DFT results

DFT-r2SCAN run on rhombohedral S3SbTl3 (space group R3m), Te dopant on a S site, 1 in every 12 substituted finished: substitutional energy = 0.56 eV
PBEsol+D3(BJ) run on monoclinic Al4As3GaSb2 (space group Cm), Si dopant on a Sb site (site 1 of 2), 1 in every 6 substituted (remark: doubtful: it includes the strain energy of another functional's geometry) finished: substitutional energy = 0.72 eV
DFT-PBE run on Ti2Ga (space group P63/mmc), In substituting for Ga, 1 in 12 (remark: doubtful: it includes the strain energy of another functional's geometry) finished: substitutional energy = 1.04 eV
DFT (LDA) run on rock-salt PbTe (space group Fm-3m), Al substituting for Pb, 1 in 16 (remark: doubtful) finished: substitutional energy = 0.71 eV
DFT (LDA) run on CdI2-type magnesium bromide (space group P-3m1), S dopant on a Br site, 1-in-18 doping, with -0.5% equibiaxial strain parallel to (0001) (remark: doubtful: it includes the strain energy of another functional's geometry) finished: substitutional energy = 2.71 eV
WC run on trigonal C4NbSi3 (space group P3m1), Ga dopant on a Nb site, 1 in every 4 substituted (remark: doubtful: it includes the strain energy of another functional's geometry) finished: substitutional energy = 0.22 eV
SevenNet-l3i5 (machine-learned potential) run on monoclinic C2Hf5N3 (space group C2/m), S dopant on a C site, 1 in every 6 substituted finished: substitutional energy = -0.22 eV
DFT-r2SCAN run on trigonal NbP3TaW (space group P3m1), vanadium dopant on a Ta site, 1 in every 4 substituted (remark: doubtful: it includes the strain energy of another functional's geometry) finished: substitutional energy = 0.37 eV